{"formula": "FeCoPt3PdNi2", "sg": "Pmm2, No. 25", "case": "1 + 1 superlattice", "xc": "SevenNet-0 (machine-learned potential)", "volume per atom [Å3/atom]": 13.4}
{"formula": "AlPS2Se2", "sg": "P-4", "xc": "PBE+D3(BJ)", "average electron effective mass [mₑ]": 0.78}
{"formula": "PtSTe", "sg": "P3m1, No. 156", "xc": "PBE", "remark": "doubtful: it includes the strain energy of another functional's geometry", "ΔH_f [eV/atom]": -0.27}
{"formula": "V3Ni", "sg": "Pm-3n, No. 223", "xc": "rSCAN", "remark": "doubtful: it includes the strain energy of another functional's geometry", "ΔH_f [eV/atom]": -0.16}
{"formula": "ScSbTe3", "case": "isolated sheet", "xc": "LDA", "ΔH_f [eV/atom]": -0.60}
{"formula": "La2MnCoSiGe", "sg": "Pmm2, No. 25", "case": "1 + 1 superlattice", "xc": "BLYP", "net spin moment [Bohr magnetons per atom]": 0.10}
{"formula": "ordered Sn0.25Si0.5Ge0.25O2", "sg": "P-4m2, No. 115", "case": "2 + 2 superlattice", "xc": "PBEsol", "ΔH_f [eV/atom]": -2.12}
{"formula": "molybdenum(IV) sulfide", "case": "isolated sheet, two layers, turned 180°, S over Mo", "xc": "HSEsol", "theoretical bandgap energy [eV]": 1.79}